DFT results

Formula, Space group, Case, Theory, Remark, Result
Hf4RhPd3, Pm, "Co_Pd (site 2 of 3), 1 in 12", r²SCAN, -, lattice constant a 5.366 Å; lattice constant b 4.380 Å; lattice constant c 6.166 Å; mean distance from the doped site to its 11 nearest neighbours 2.829 Å; change in volume per atom -0.898 %
Ta4GaGeC2, P-6m2, "(11-20) surface, 7.9 Å film", HSE, doubtful: it includes the strain energy of another functional's geometry, surface energy 2.65 J/m2
Fr3Cu3Sb2, R-3m, -, HSE, -, theoretical band gap 1.81 eV
Ni2CuAl3, P4/mmm, "(1 1 0) facet, 4.1 Å film", HSE03, -, theoretical band gap 0.00 eV
Ba3MnSb2O6, P-3m1, "(10-10) surface, 5.0 Å film", GGA-PBEsol, -, mean distance to the nearest neighbour 2.093 Å; distance between the film's outermost nuclei 4.095 Å; shortest distance between two atoms 1.835 Å
LaAgAl4Ge2, R-3m, "(10-10) facet, 6.1 Å film", HISS, doubtful, work function 3.98 eV
Li2BaMnV2O8, P-3, "neutral Li interstitial, 42-atom cell", HSE, -, largest shift of a host atom 0.301 Å
V2TiMoO8, Immm, "(0 1 0) facet, 9.8 Å film", r²SCAN, -, surface energy 0.77 J/m2